Computed values

| crystal | system | functional | TS distance between the N and Ga atoms that become bonded [Å] | TS distance between the H and N atoms that become bonded [Å] | TS bond length of the N–H bond that is cleaved [Å] | lower limit of the transition-state imaginary frequency [cm-1] |
|---|---|---|---|---|---|---|
| clean (10-10)-oriented GaN surface | reaction NH3(g) → NH2* + H* (dissociative adsorption; NH2 goes to the Ga atom and H to the N atom) at two top atoms that face each other across a trough (bare Ga and bare N), 1.32 nm² simulation cell | r2SCAN+rVV10 | 1.97 | 1.29 | 1.33 | 1103 |